Calculated properties

LaB3C3 [Pm-3n], no spin; PBE; V/N: 8.4 A^3/atom
Ba₂Mg₃Si₂N₆ [C2/m], spin polarisation off; r²SCAN; V/N: 14.4 A^3/atom
Cs2LiVF6 [I4/mmm]; r2SCAN+rVV10; bulk modulus K: 40 GPa
Mn₃Si (manganese silicide) [P6₃/mmc]; r²SCAN; formation energy per atom: -0.21 eV per atom [experiment: Mn3Si (Fm-3m): formation enthalpy -25.6 kcal/mol (298 K)]